Computed values

C7H8N6O2S (P-1) / r2SCAN+rVV10 / shortest H–N bond length 1.02 Å / shortest C–H bond length 1.08 Å / shortest O–N bond length 1.23 Å / shortest C–N bond length 1.29 Å / shortest C–S bond length 1.74 Å
BaBi7O24Ti6 (P1) / DFT (r2SCAN) / number of electrons in occupied 5p states per Ba atom 5.9 / VBM-referenced center of mass of the occupied Ba 5p partial DOS -10.17 eV / number of electrons in occupied 6s states per Bi atom 1.7 / VBM-referenced center of mass of the occupied Bi 6s partial DOS -8.29 eV / number of electrons in occupied 6p states per Bi atom 1.3 / VBM-referenced center of mass of the occupied Bi 6p partial DOS -3.80 eV
C8H8OS2 (P-1) / r2SCAN+rVV10 / number of electrons in occupied 2p states per C atom 2.8 / VBM-referenced center of mass of the occupied C 2p partial DOS -5.33 eV / number of electrons in occupied 1s states per H atom 0.7 / VBM-referenced center of mass of the occupied H 1s partial DOS -5.71 eV / number of electrons in occupied 2p states per O atom 4.6 / VBM-referenced center of mass of the occupied O 2p partial DOS -4.12 eV
Ge4IrRh2 (C2/m) / DFT (r2SCAN) / stiffness coefficient c44 65.1 GPa / stiffness coefficient c55 71.7 GPa / stiffness coefficient c66 70.5 GPa / stiffness coefficient c15 -20.7 GPa / stiffness coefficient c25 -12.1 GPa / stiffness coefficient c35 33.6 GPa
Co3Ga2MnV2 (Pn-3m) / DFT (r2SCAN) / V local moment 0.55 μ_B / Mn local moment -2.17 μ_B / Co local moment 1.09 μ_B
β-NTa2 / DFT (r2SCAN) / Im ε_inter at ħω = 0.5 eV 23 / Im ε_inter at ħω = 0.75 eV 16 / Im ε_inter at ħω = 1 eV 19 / Im ε_inter at ħω = 1.25 eV 24 / Im ε_inter at ħω = 1.5 eV 28 / Im ε_inter at ħω = 2 eV 24
GeN3Y4 (P63/mmc) / DFT (r2SCAN) / number of electrons in occupied 2p states per N atom 4.2 / DOS-weighted average of E − EF over occupied N 2p states -3.49 eV
NaGaSbH (P3m1) / DFT (r2SCAN) / volume 21.6 A^3/atom